{"compound": "zircon-type CeSiO4", "method": "PBE", "net magnetization [μB/atom]": 0.00}
{"compound": "LaCoAlCmO6", "space_group": "P21, No. 4", "method": "r2SCAN+U", "mean atomic volume [Å^3/atom]": 10.8}